{"compound": "hydroxyl-covered β-Ga2O3(010) surface bearing 5.8 terminal and 5.8 bridging OH groups nm⁻²", "system": "reaction O-H* + Ga(NEt2)3 → O-Ga(NEt2)2* + HNEt2 (first ligand exchange), A = 1.37 nm² per surface cell", "method": "rev-vdW-DF2//r²SCAN+rVV10", "remark": "not checked against measurements; other bonds change too", "reaction energy after desorption of the gaseous product, relative to the separated reactants [eV]": 0.10, "desorption energy of the gas-phase product [eV]": 1.55}
{"compound": "Ta2O5 (amorphous)", "system": "reaction Ta-O + H2S → Ta-SH + H-O of one molecule with one Ta-O bond, one bond selected for low E_product, r = 1.94 Å, θ(Ta–O–Ta) = 133°, nearest neighbors of attacked Ta: 6 O, of leaving O: 2 Ta", "method": "r²SCAN on r²SCAN+rVV10 geometries", "remark": "the same calculation in r2SCAN+rVV10 missed its lab check on reaction energies; a learned potential made the glass; other bonds change too; the search is unsure in glasses with a metal; the attacked bond doesn't fully break", "product-state energy with the free molecule plus empty glass as the zero of energy (negative = more stable) [eV]": 0.32}
{"compound": "AlI3* dissociating to AlI2* + I* on Al/Cu-terminated η2-CuAl(001) (b < c < a)", "method": "RPBE//rev-vdW-DF2", "remark": "this method puts whole depositions too far uphill", "ΔE of reaction with adsorbates at infinite separation [eV]": 0.00}
{"compound": "hydroxylated α-cristobalite SiO2(101) with 4.9 single silanols per nm²", "system": "reaction O-Sb(NMe2)2* + O → O-Sb(NMe2)(NMeCH2)* + OH (hydrogen abstraction by a radical; following O-H* + Sb(NMe2)3 → O-Sb(NMe2)2* + HNMe2; the grafted Sb is bonded to one O of the surface), A = 1.63 nm² per surface cell", "method": "ωB97M-V//r²SCAN+rVV10", "remark": "not checked against measurements", "reaction energy after desorption of the gaseous product, relative to the separated reactants [eV]": -0.45}
{"compound": "Ge(111) covered by 1 ML F (one per top Ge atom)", "system": "etch step (*Ge)2GeF2 + Br(g) → (*Ge)GeBrF2 + *Ge• (Br• breaking the Ge-Ge back bond; once the site has reacted with 1 F2), surface area of 1.25 nm² per cell", "method": "r²SCAN+rVV10", "remark": "not checked against measurements; an adsorbed atom starts beneath the surface; its electronic state is in doubt; without the halogen atom's spin-orbit coupling", "reaction energy with the separated reactants as the zero of energy [eV]": -1.59}
{"compound": "NiO(100) at zero adsorbate coverage", "system": "etch step COF2(g) → COF (on 1 Ni and 1 O) + F (on 2 Ni), with the surface's Ni-O parted (COF2 breaking its C-F bond), surface area of 1.38 nm² per cell", "method": "HSE06-D3(BJ)//r²SCAN+rVV10", "remark": "not checked against measurements; no Hubbard U", "reaction energy with the separated reactants as the zero of energy [eV]": -0.31}
{"compound": "the reaction Si3H8* → SiH3SiHSiH3* + H* on Si-terminated Mo3Si(110) precovered with 14.8 F per nm²", "system": "1.35 nm² cell", "method": "r²SCAN+rVV10//rev-vdW-DF2", "remark": "not checked against measurements; the surface itself rearranges; the layer rearranges into a lower form than its reference; it may split as it lands; may include a further rebuilding of the surface", "ΔE of reaction with adsorbates at infinite separation [eV]": -0.08}
{"compound": "surface decomposition of Ni(CH2CHCH2)* to Ni(CH2CHCH)* + H* on the Al termination of NiAl(100)", "method": "rev-vdW-DF2", "remark": "this method puts whole depositions too far uphill", "ΔE of reaction with adsorbates at infinite separation [eV]": -0.04}
{"compound": "amorphous organosilica (SiCOH) with a quarter of its siloxane linkages replaced by Si-CH2-Si (represented by Si32C16O48H32)", "system": "reaction Si-C + CH3OH → Si-OCH3 + H-C of one molecule with one Si-C bond, average of 3 typical bonds", "method": "rev-vdW-DF2 on r²SCAN+rVV10 geometries", "remark": "the same calculation in r2SCAN+rVV10 missed its lab check on reaction energies; the glass is a bond-switching model", "product-state energy with the free molecule plus empty glass as the zero of energy (negative = more stable) [eV]": -0.17}
{"compound": "the reaction Al(CH3CH(CH2)CH3)F2* → AlF2* + CH3CH(CH2)CH3* on Al-terminated D023-ZrAl3(110)", "method": "r²SCAN+rVV10//rev-vdW-DF2", "remark": "this method puts whole depositions too far uphill", "ΔE of reaction with adsorbates at infinite separation [eV]": 0.59}
{"compound": "cyclo[C(CCH3)CHCHCHCH]* → cyclo[C(CCH2)CHCHCHCH]* + H* on Co/Si-terminated CoSi2(110)", "method": "optB88-vdW//rev-vdW-DF2", "remark": "not checked against measurements; the surface itself rearranges", "ΔE of reaction with adsorbates at infinite separation [eV]": 0.68}
{"compound": "the reaction Cu(P(CH3)3)(Cp)* + O* → Cu(P(CH3)3)* + cyclo[CH(O)CHCHCHCH]* on Cu(111)", "method": "RPBE//rev-vdW-DF2", "remark": "this method puts whole depositions too far uphill", "ΔE of reaction with adsorbates at infinite separation [eV]": 0.25}
{"compound": "GeS2 (amorphous)", "system": "reaction Ge-S + HCl → Ge-Cl + H-S of one molecule with one Ge-S bond, one representative site, d(Ge–S) = 2.27 Å, ∠Ge–S–Ge = 82°, attacked Ge bound to 4 S, leaving S to 2 Ge", "method": "r²SCAN+rVV10", "remark": "this method missed its lab check on reaction energies; a learned potential made the glass", "product-state energy with the free molecule plus empty glass as the zero of energy (negative = more stable) [eV]": -0.13}
{"compound": "the reaction Hf(NH2)Br4* → HfBr4* + NH2* on Hf/N-terminated HfN(100)", "method": "r²SCAN+rVV10//rev-vdW-DF2", "remark": "this method puts whole depositions too far uphill", "ΔE of reaction with adsorbates at infinite separation [eV]": 0.07}
{"compound": "the reaction OH* → H* + O* on Al/Rh-terminated RhAl(110) precovered with 5.9 Al(CH3) per nm²", "system": "1.01 nm² cell", "method": "RPBE//rev-vdW-DF2", "remark": "not checked against measurements; the surface itself rearranges; an adsorbed state may be short-lived", "ΔE of reaction with adsorbates at infinite separation [eV]": 1.45}
{"compound": "La2O3 (amorphous)", "system": "reaction La-O + HBr → La-Br + H-O of one molecule with one La-O bond, for one 2.41 Å bond chosen as representative, with 6 O around the La under attack and 4 La around the leaving O, at 95°, 98° and 110° to the bond", "method": "PBE0-D3(BJ) on r²SCAN+rVV10 geometries", "remark": "the same calculation in r2SCAN+rVV10 missed its lab check on reaction energies; a learned potential made the glass; other bonds change too; the search is unsure in glasses with a metal; the molecule falls apart with no barrier; the attacked bond doesn't fully break", "product-state energy with the free molecule plus empty glass as the zero of energy (negative = more stable) [eV]": -1.36}
{"compound": "five-coordinate site of GaF3(01-12)", "system": "ligand transfer F* + SiCl4 → Cl* + SiFCl3, which hands Cl to a top Ga atom (originally bonded to 5 F; already with 2 Cl in place of as many F), surface area of 2.01 nm² per cell", "method": "r²SCAN+rVV10", "remark": "not checked against measurements; other bonds change too; the ligand ends on another atom", "ΔE_r from isolated reactants to desorbed products [eV]": -0.83, "desorption energy of the volatile product [eV]": 0.18}
{"compound": "dissociation of CH3OH* into CH2OH* and H* on the Si-terminated HfSi(210) surface (lattice parameters b < c < a)", "method": "r²SCAN+rVV10//rev-vdW-DF2", "remark": "not checked against measurements", "ΔE of reaction with adsorbates at infinite separation [eV]": 0.75}
{"compound": "reaction Mo((CH3)3CN)(N(CH3)2)* → Mo((CH3)3CN)* + N(CH3)2* on Mo/Si-terminated tetragonal MoSi2(110)", "method": "r²SCAN+rVV10//rev-vdW-DF2", "remark": "this method puts whole depositions too far uphill", "ΔE of reaction with adsorbates at infinite separation [eV]": 1.28}
{"compound": "dissociation of adsorbed CH3OH into adsorbed CH3O and H on Mo(321) with 1.2 preadsorbed ethylbenzene molecules per nm²", "system": "1.67 nm² cell, PhEt: ethylbenzene", "method": "rev-vdW-DF2", "remark": "not checked against measurements", "ΔE of reaction with adsorbates at infinite separation [eV]": -1.85}
{"compound": "SiH3Cl(ads) → SiH2Cl(ads) + H(ads) on Si-terminated NiSi2(111), CH2CHCH2-precovered at 5.2 nm⁻²", "system": "in-plane cell area 1.15 nm²", "method": "r²SCAN+rVV10//rev-vdW-DF2", "remark": "not checked against measurements; the surface itself rearranges; the layer has a lower arrangement that the search missed; the search may have missed a lower arrangement of the layer", "ΔE of reaction with adsorbates at infinite separation [eV]": -1.01}
{"compound": "La2Si2O7 (amorphous)", "system": "reaction La-O + H2 → La-H + H-O of one molecule with one La-O bond, at one typical 2.64 Å bond of the attacked LaO8 unit, leaving-group O attached to 1 Si and 3 La, its other bonds at 94°, 98° and 113° to this one", "method": "r²SCAN on r²SCAN+rVV10 geometries", "remark": "the same calculation in r2SCAN+rVV10 missed its lab check on reaction energies; a learned potential made the glass; other bonds change too; the search is unsure in glasses with a metal; the attacked bond doesn't fully break", "product-state energy with the free molecule plus empty glass as the zero of energy (negative = more stable) [eV]": 1.55}
{"compound": "reaction Mo((CH3)3CN)2(N(CH3)2)2* → Mo((CH3)3CN)(N(CH3)2)2* + (CH3)3CN* on Si-terminated Mo5Si3(110)", "method": "r²SCAN+rVV10//rev-vdW-DF2", "remark": "this method puts whole depositions too far uphill", "ΔE of reaction with adsorbates at infinite separation [eV]": -1.71}
{"compound": "bond scission in Ta(NH2)I4* to give TaI4* and NH2* on the N-terminated ε-TaN(10-11) slab", "method": "rev-vdW-DF2", "remark": "this method puts whole depositions too far uphill", "ΔE of reaction with adsorbates at infinite separation [eV]": -0.52}